CaV4O9 (space group P4/n, No. 85) (temperature: 300, grain: 50, mass of: Ca, mass: 300.0) was studied in Boltzmann equation in r²SCAN+U, with Ca's mass set to 300 (remark: without scattering by spins), where its b-axis lattice thermal conductivity κl at T = 300 K from Boltzmann transport theory in r2SCAN+U, with one element assigned a different mass equals 6.26 W/m·K, its κL along c at 300 K (r2SCAN+U BTE, modified mass for one element) equals 3.32 W/m·K and its directionally averaged κL (300 K, 50 nm grains, r²SCAN+U phonon BTE, one element's mass modified) equals 2.80 W/m·K.

Within Boltzmann equation in r²SCAN+U, with Ca's mass set to 87.6, Ca3Cu2O5 (space group Immm) (temperature: 300, mass of: Ca, mass: 87.6) (remark: without scattering by spins) is found to have a b-axis lattice thermal conductivity κl at T = 300 K from Boltzmann transport theory in r2SCAN+U, with one element assigned a different mass of 6.70 W/m·K and a κL along c at 300 K (r2SCAN+U BTE, modified mass for one element) of 5.03 W/m·K.